crystal, space group, theory, result
tetragonal intermetallic FeNi₃Be₂, P4/mmm, r²SCAN, volumetric mass density 7.28 g/cm³; ΔE vs. competing phases 12 meV atom⁻¹; E_coh 4.69 eV/atom; density of states at the Fermi energy 0.34 per eV per atom
trigonal In₃₆ReTe₁₇Se₁₈, P3m1, r2SCAN+rVV10, enthalpy of formation -0.45 eV/atom